DFT results

Task: estimate the r²SCAN result for SrCaPt (space group Pnma, No. 62).
Answer: interband contribution to ε2 at 0.5 eV 32, interband contribution to ε2 at 0.75 eV 35, interband contribution to ε2 at 1 eV 30, interband contribution to ε2 at 1.25 eV 32, interband contribution to ε2 at 1.5 eV 27 and interband contribution to ε2 at 2 eV 11

Q: What does r2SCAN+rVV10 give for BaRhBiSb (space group Cmcm)?
A: The interband contribution to ε2 at 0.5 eV is 38, the interband contribution to ε2 at 0.75 eV is 35, the interband contribution to ε2 at 1 eV is 23, the interband contribution to ε2 at 1.25 eV is 18, the interband contribution to ε2 at 1.5 eV is 15 and the interband contribution to ε2 at 2 eV is 15.

Task: estimate the r²SCAN result for Co₇Ru (space group Fm3̄m, No. 225).
Answer: interband contribution to ε2 at 3 eV 18 and interband contribution to ε2 at 5 eV 4.9

Q: What does r²SCAN give for La₂Ni₄AsP₃ (space group P4̄m2, No. 115)?
A: The interband contribution to ε2 at 3 eV is 11 and the interband contribution to ε2 at 5 eV is 9.7.

Q: What does r²SCAN give for LaTaRu₂ (space group P4/mmm, No. 123)?
A: The interband contribution to ε2 at 3 eV is 21 and the interband contribution to ε2 at 5 eV is 12.

Q: What does r2SCAN+rVV10 give for Tl₄As (space group P4/nbm, No. 125)?
A: The interband contribution to ε2 at 3 eV is 14 and the interband contribution to ε2 at 5 eV is 5.5.

Q: What does r²SCAN give for Sc₆As₂PSe₃ (space group C2/m, No. 12)?
A: The interband contribution to ε2 at 3 eV is 7.9 and the interband contribution to ε2 at 5 eV is 9.8.

Q: What does r²SCAN give for HfTi4Ru5 (space group P4/mmm)?
A: The interband contribution to ε2 at 0.5 eV is 14, the interband contribution to ε2 at 0.75 eV is 19, the interband contribution to ε2 at 1 eV is 18, the interband contribution to ε2 at 1.25 eV is 17, the interband contribution to ε2 at 1.5 eV is 19 and the interband contribution to ε2 at 2 eV is 36.

Q: What does r²SCAN give for Ba₄Pt₂In₃ (space group C2/m, No. 12)?
A: The interband contribution to ε2 at 0.5 eV is 60, the interband contribution to ε2 at 0.75 eV is 40, the interband contribution to ε2 at 1 eV is 27, the interband contribution to ε2 at 1.25 eV is 25, the interband contribution to ε2 at 1.5 eV is 20 and the interband contribution to ε2 at 2 eV is 12.

Task: estimate the r²SCAN result for Ni₃Cu (space group P4/mmm, No. 123).
Answer: interband contribution to ε2 at 3 eV 11 and interband contribution to ε2 at 5 eV 3.9

Q: What does r²SCAN give for YPdPtZn (space group R3m, No. 160)?
A: The interband contribution to ε2 at 0.5 eV is 108, the interband contribution to ε2 at 0.75 eV is 74, the interband contribution to ε2 at 1 eV is 33, the interband contribution to ε2 at 1.25 eV is 22, the interband contribution to ε2 at 1.5 eV is 13 and the interband contribution to ε2 at 2 eV is 12.

Task: estimate the r²SCAN result for Mn₂TiGa (space group Fm3̄m, No. 225).
Answer: interband contribution to ε2 at 3 eV 12 and interband contribution to ε2 at 5 eV 10